Calculated properties

| Formula | Space group | Case | Functional | Remark | Surface energy γ [J/m^2] |
|---|---|---|---|---|---|
| Cd2In2O5 | R3m | (11-20) facet, 3.5 Å film | r²SCAN+D3(BJ) | doubtful: it includes the strain energy of another functional's geometry | 0.96 |